{"compound": "K2SrO2", "space_group": "P-3m1", "method": "HSE", "calculated bandgap [eV]": 1.4}
{"compound": "I2Sr2Te", "space_group": "P-3m1, No. 164", "method": "r²SCAN+rVV10", "calculated bandgap [eV]": 3.1}